amorphous Sb31Ge11In10Te48; r2SCAN with HSE06's shift (remark: a learned potential made the glass); refractive index at 1550 nm: 5.129
a-Ge10Si11Te68Se11; r2SCAN with HSE06's shift (remark: a learned potential made the glass); refractive index at 1550 nm: 3.981
a-Ge21As9Te9Se61; r2SCAN with HSE06's shift (remark: a learned potential made the glass); refractive index at 1550 nm: 2.619
amorphous Ge39Te40Se21; r2SCAN with HSE06's shift (remark: a learned potential made the glass); refractive index at 1550 nm: 4.079
amorphous Sb46Te54; r2SCAN with HSE06's shift (remark: a learned potential made the glass); refractive index at 1550 nm: 5.329
amorphous As46Ge24S30; r2SCAN with HSE06's shift (remark: a learned potential made the glass); refractive index at 1550 nm: 3.150
a-Ge15Sb10Se75; r2SCAN with HSE06's shift (remark: a learned potential made the glass); refractive index at 1550 nm: 2.748
amorphous Ag10Ga10Se80; r2SCAN with HSE06's shift (remark: a learned potential made the glass); refractive index at 1550 nm: 3.049
amorphous Ge45Si15Se40; r2SCAN with HSE06's shift (remark: a learned potential made the glass); refractive index at 1550 nm: 3.601
amorphous Sb12Ge7Se81; r2SCAN with HSE06's shift (remark: a learned potential made the glass); refractive index at 1550 nm: 2.748
a-Ga28Ge14Te58; r2SCAN with HSE06's shift (remark: a learned potential made the glass); refractive index at 1550 nm: 3.580
amorphous Sb15Ge12Te42Se31; r2SCAN with HSE06's shift (remark: a learned potential made the glass); refractive index at 1550 nm: 3.661